Computed values

When an O atom (in C4H13N2O3Si; bonded to H and O; accepting an H bond from O, donating an H bond to O) of the adsorbed product of the step O-SiH(NMe2)2* + O3 → O-Si(NMe2)2(OOOH)* (earlier: SiH(NMe2)3 binds at O-H and loses NMe2 as HNMe2) on α-cristobalite SiO<sub>2</sub>(101) slab with single (Q3) silanols at a coverage of 4.9 nm⁻² (coverage 0.61 per nm²) is calculated with r2SCAN ΔSCF on r2SCAN+rVV10 geometries (remark: not checked against measurements; the product may have lower forms), the initial-state part of the O 1s shift (relative to O bonded to O in gaseous O3) is -0.56 eV.